First-principles data

Calculations on LiLuW$_2$O$_8$ (space group P2/c) with r2SCAN yield an elastic shear modulus of 46.4 GPa, an E-modulus of 121 GPa, a Poisson's ratio (μ) of 0.31, a density of 7.89 g cm⁻³, a modulus of hydrostatic compression of 101 GPa and a universal elastic anisotropy (A$_U$) of 1.1.
Calculations on RbLiMn$_2$I$_8$ (space group P$\bar{3}$) with r²SCAN+U+rVV10 yield a Fermi-level density of states g(E$_F$) in the presence of SOC of 0.63 per eV per atom.
Calculations on TiTaCrRh (space group F-43m) with r2SCAN yield a shortest Ta–Cr distance of 2.67 angstrom, a shortest Ti–Cr distance of 2.67 angstrom and a shortest Ti–Rh distance of 2.67 angstrom.
Calculations on Rb$_2$Sr(SeO$_4$)$_2$ (space group R$\bar{3}$m) with r²SCAN shifted to the HSE06 gap yield a refractive index in the long-wavelength limit of 1.67, a high-frequency dielectric constant of 2.78, a refractive index n (λ = 589 nm) of 1.68, a long-wavelength Δn of 0.001, a Δn(589 nm) of 0.001 and an Abbe coefficient of 61.
With r²SCAN+rVV10, we obtain for BaBi (space group C2/m) an intensity reflection coefficient at 450 nm of 42 %, an intensity reflection coefficient at 550 nm of 38 %, an intensity reflection coefficient at 633 nm of 37 % and an intensity reflection coefficient at 650 nm of 36 %.
Calculations on Ca2MgIr3Ge4 (space group P-4m2) with r2SCAN yield a ħω_p of 4.21 eV, an rms Fermi velocity ⟨v_F²⟩^(1/2) of 4.88 ×10⁵ m/s, a resistivity–mean free path product (ρλ) of 14.5 ×10⁻¹⁶ Ω m², a minimum plasma energy ħω_p of 2.72 eV, a largest intraband plasma frequency of 4.79 eV and a ρλ product along the best axis of 11.3 ×10⁻¹⁶ Ω m².
With r²SCAN+U+rVV10, we obtain for C14H30CoN2O16 (space group P-1) a number of electrons in occupied 2p states per C atom of 2.6, a band center ε_2p − E$_{VBM}$ of occupied C states of -5.51 eV, a number of electrons in occupied 2p states per O atom of 4.9 and a band center ε_2p − E$_{VBM}$ of occupied O states of -3.76 eV.
With r2SCAN, we obtain for Ca$_2$SnSbN (space group P4/mmm) a number of electrons in occupied 5s states per Sn atom of 1.7, a DOS-weighted average of E − E$_F$ over occupied Sn 5s states of -6.82 eV, a number of electrons in occupied 5p states per Sn atom of 2.2, a DOS-weighted average of E − E$_F$ over occupied Sn 5p states of -3.26 eV, a number of electrons in occupied 5s states per Sb atom of 1.8 and a DOS-weighted average of E − E$_F$ over occupied Sb 5s states of -9.60 eV.
Calculations on Ca$_2$Pt$_4$AgSb$_3$ (space group P$\bar{4}$m2) with r2SCAN yield a number of electrons in occupied 5p states per Sb atom of 3.7 and a DOS-weighted average of E − E$_F$ over occupied Sb 5p states of -4.07 eV.
With r2SCAN, we obtain for hexagonal GdInO$_3$ an electron effective mass m$_n$* (density of states) of 0.30 m0, an effective conduction band density of states (300 K) of 4.1e+18 per cm³, a gap to the next-higher conduction band in the same spin channel of 0.86 eV, an opposite-spin CB edge relative to the overall CB minimum of 0.03 eV, a valence-band hole effective mass of 3.1 m0 and a m$_h$* (DOS) of 5.0 m0.
Calculations on Tl2HgGeTe4 (space group I-42m) with r²SCAN+rVV10 yield an electron effective mass m$_n$* (density of states) of 0.37 m0, an effective conduction band density of states (300 K) of 5.7e+18 per cm³, a ΔE to next CB of 1.73 eV, a valence-band hole effective mass of 0.47 m0, a m$_h$* (DOS) of 0.57 m0 and a N$_V$ (300 K) of 1.1e+19 per cm³.
Calculations on TiCu$_3$Zn$_9$ (space group C2/m) with r2SCAN yield a Ti 3d partial density of states at the Fermi level per eV per Ti atom of 1.76, a Cu 3d partial density of states at the Fermi level per eV per Cu atom of 0.086 and a Zn 3d partial density of states at the Fermi level per eV per Zn atom of 0.008.